DFT results

crystal  symmetry  case  functional  remark  result
α-Al2O3  R-3c  oxygen divacancy (Vac_O–Vac_O), net spin 1 μB at charge +1 and 0 μB at charge 0  DD-r2SCAN  such values missed their lab check  reorganisation energy λ for q = +1, starting at the q = 0 equilibrium geometry 1.24 eV; mean number of phonons emitted (Huang–Rhys factor) on relaxing in charge state +1 from the charge 0 geometry 19; effective phonon energy ħΩ in charge state +1, along the +1/0 configuration coordinate 54 meV; reorganisation energy λ for q = 0, starting at the q = +1 equilibrium geometry 1.19 eV; mean number of phonons emitted (Huang–Rhys factor) on relaxing in charge state 0 from the charge +1 geometry 19; effective phonon energy ħΩ in charge state 0, along the +1/0 configuration coordinate 53 meV
ZnF2(110)  -  ligand transfer F* + NbCl5 → Cl* + NbFCl4, which hands Cl to a top Zn atom (originally bonded to 5 F), 1.65 nm² cell  RPBE//r2SCAN+rVV10  r2SCAN+rVV10 missed its lab check on barriers; a higher saddle may lie on the way; a lower path may exist; a more strongly bound state lies off this path; the product has a lower form; the saddle may be that of another motion  overall energy barrier, desorption included (largest energy rise from any state to any later state) 0.46 eV